Computed values

- rhombohedral Na$_{3}$SbSeS$_{3}$ (R3c, rhombohedral): r²SCAN electronic permittivity 4.58
- hexagonal MoO$_{3}$ (P6$_{3}$, hexagonal): HSE06 electronic permittivity 4.90, lowest optical vibration at Γ 150 cm⁻¹, highest vibration at Γ, with the longitudinal shift 1027 cm⁻¹; vs measured: MoO3 (Pnma): electronic permittivity = 5.7
- monoclinic VAl$_{2}$O$_{5}$ (C2/c, monoclinic): HSE06, on the structure from r2SCAN electronic permittivity 4.25
- orthorhombic TaO$_{5}$As (Pnma, orthorhombic): HSE06 electronic permittivity 3.27, lowest optical vibration at Γ -45 cm⁻¹, highest vibration at Γ, with the longitudinal shift 1099 cm⁻¹
- La2WO6 (P31c): r2SCANh electronic permittivity 4.74, lowest optical vibration at Γ 60 cm⁻¹, highest vibration at Γ, with the longitudinal shift 811 cm⁻¹
- rhombohedral BaSeO$_{3}$ (R3m, rhombohedral): r²SCAN electronic permittivity 3.64, lowest optical vibration at Γ 101 cm⁻¹, highest vibration at Γ, with the longitudinal shift 776 cm⁻¹, mean frequency of the polar vibrations 111 cm⁻¹
- monoclinic ZnSiO$_{3}$ (P2$_{1}$, monoclinic): r²SCAN electronic permittivity 2.69, lowest optical vibration at Γ 76 cm⁻¹, highest vibration at Γ, with the longitudinal shift 1178 cm⁻¹
- rhombohedral WAl$_{4}$Sc$_{2}$O$_{12}$ (R-3, rhombohedral): r²SCAN electronic permittivity 4.25, lowest optical vibration at Γ 181 cm⁻¹, highest vibration at Γ, with the longitudinal shift 884 cm⁻¹
- brannerite-type V$_{2}$MnO$_{6}$: PBEsol+U electronic permittivity 6.54, lowest optical vibration at Γ 126 cm⁻¹, highest vibration at Γ, with the longitudinal shift 922 cm⁻¹, lowest polar vibration 126 cm⁻¹, static birefringence 2.00
- GaVO4 (P212121): r²SCAN electronic permittivity 3.03, lowest optical vibration at Γ -19 cm⁻¹, highest vibration at Γ, with the longitudinal shift 1034 cm⁻¹
- tetragonal Be$_{3}$HgTe$_{4}$ (I-42m, tetragonal): HSEsol electronic permittivity 7.88, lowest optical vibration at Γ 58 cm⁻¹, highest vibration at Γ, with the longitudinal shift 513 cm⁻¹
- monoclinic ordered ZnI$_{1.5}$Cl$_{1.5}$ (C2, monoclinic): r2SCANh electronic permittivity 3.63, lowest optical vibration at Γ 37 cm⁻¹, highest vibration at Γ, with the longitudinal shift 310 cm⁻¹
- Cu2Ti3Nb2O12 (C2): HSE06 electronic permittivity 4.51, lowest optical vibration at Γ 14 cm⁻¹, highest vibration at Γ, with the longitudinal shift 1008 cm⁻¹
- tetragonal TiRaO$_{3}$ (P4mm, tetragonal): r²SCAN electronic permittivity 5.18, lowest optical vibration at Γ -141 cm⁻¹, highest vibration at Γ, with the longitudinal shift 771 cm⁻¹
- cubic AcAs (Fm-3m, cubic): HSEsol electronic permittivity 14.02, lowest optical vibration at Γ 102 cm⁻¹, highest vibration at Γ, with the longitudinal shift 177 cm⁻¹
- orthorhombic TaIrO$_{4}$ (P2$_{1}$2$_{1}$2, orthorhombic): r2SCANh electronic permittivity 7.15, lowest optical vibration at Γ 39 cm⁻¹, highest vibration at Γ, with the longitudinal shift 848 cm⁻¹
- rhombohedral MnMgNa$_{2}$F$_{6}$ (R3, rhombohedral): HSE06, on the structure from r2SCAN+U electronic permittivity 1.95
- Ba2Pb2Ti3GeO12 (R3m): r2SCANh electronic permittivity 5.55, lowest optical vibration at Γ 27 cm⁻¹, highest vibration at Γ, with the longitudinal shift 804 cm⁻¹
- triclinic Nb$_{2}$Cu$_{3}$O$_{8}$ (P-1, triclinic): HSE06, on the structure from r2SCAN+U electronic permittivity 4.76
- monoclinic Ta$_{2}$Lu$_{3}$NaRb$_{4}$O$_{12}$ (C2, monoclinic): r2SCANh electronic permittivity 3.15, lowest optical vibration at Γ 31 cm⁻¹, highest vibration at Γ, with the longitudinal shift 728 cm⁻¹
- β-Ga$_{2}$Se$_{3}$: r2SCANh electronic permittivity 6.56, lowest optical vibration at Γ 56 cm⁻¹, highest vibration at Γ, with the longitudinal shift 304 cm⁻¹; vs measured: Ga2Se3 (phase not stated): electronic permittivity = 8.9
- rhombohedral Bi$_{2}$Te$_{2}$Se (R-3m, rhombohedral): HSE06+D3 electronic permittivity 24.85, lowest optical vibration at Γ 42 cm⁻¹, highest vibration at Γ, with the longitudinal shift 169 cm⁻¹
- triclinic TaTi$_{2}$Gd$_{5}$O$_{14}$ (P1, triclinic): HSE06, on the structure from r2SCAN electronic permittivity 4.47
- cubic Ta$_{6}$Ca$_{4}$O$_{19}$ (I23, cubic): HSE06 electronic permittivity 3.80, lowest optical vibration at Γ 35 cm⁻¹, highest vibration at Γ, with the longitudinal shift 841 cm⁻¹